Simulation summary

Q: What does RPBE ΔSCF on r²SCAN+rVV10 geometries give for a surface Ru atom (bonded to 9 Ru, and to C of the adsorbate; level with the adsorbate-free surface's top heavy atom; one of 2 alike) beside intact adsorbed C2H2 on bare Ru(0001) slab (adsorbed at an areal density of 0.99/nm²)?
A: The binding energy Eb of the ruthenium 3d5/2 level with respect to the Fermi energy after calibration to one experimental line is 279.75 eV and the Ru 3d5/2 binding energy shift relative to the substrate peak is -0.24 eV.